Calculated properties

PBEsol ΔSCF on r2SCAN geometries gives an As antisite on the B site neighboring substitutional Be on the B site in cubic boron arsenide (charge -1, atom: As with 4 As at 2.38 to 2.43 Å, part of the defect) (remark: such values missed their lab check; one k-point can split like atoms by about 0.3 eV; less sure, as charge may have moved towards the hole) a ΔBE(As 3d) vs. defect-free bulk of -0.66 eV.
PBEsol ΔSCF on r2SCAN geometries predicts that substitutional N on the As site neighboring an As monovacancy in ZB gallium(III) arsenide (charge +3, atom: As with 4 Ga at 2.45 to 2.51 Å, 3.9 Å from the defect) (remark: such values missed their lab check; one k-point can split like atoms by about 0.3 eV) has a ΔBE(As 3d) vs. defect-free bulk of 0.73 eV.
PBEsol ΔSCF on r2SCAN geometries gives substitutional As on the Ge site neighboring substitutional As on the Ge site in rutile germania (P4$_{2}$/mnm, tetragonal) (charge 0, atom: As with 6 O at 1.77 to 1.89 Å, part of the defect) (remark: such values missed their lab check; less sure, as charge may have moved towards the hole) an As 3d XPS chemical shift vs. As on the Ge site (q = +1) of -0.85 eV.
HSE06 ΔSCF gives an As atom (bonded to 1 Ga at 2.48 Å, 1 In at 2.69 Å and 1 Al at 2.73 Å; 2.3 Å from the defect's centre; 0.8 Å into the In0.5Ga0.5As from the interface) at an As dangling bond (backed by one Al, one Ga and one In) with added OH (charge -1; spin moment 1 μB; 0.1 Å into the In0.5Ga0.5As from the interface) in a stack of Al$_{2}$O$_{3}$/As-terminated In$_{0.5}$Ga$_{0.5}$As(001) (remark: atoms' shifts narrowly missed their lab check; one small model of the interface; the alloy is an ordered stand-in; the mean of any spin-split line; the passivant doesn't stay bonded at the defect; the defect has rebonded away from its first site) a defect-induced shift in the As 3d binding energy of the same atom of -1.17 eV.
HSE06 ΔSCF on r2SCAN geometries predicts that an As monovacancy neighboring an interstitial H atom in zincblende aluminum arsenide (charge -2, atom: As with 4 Al at 2.44 to 2.91 Å, 2.2 Å from the defect) (remark: such values missed their lab check; one k-point can split like atoms by about 0.3 eV) has a ΔBE(As 3d) vs. defect-free bulk of -1.05 eV.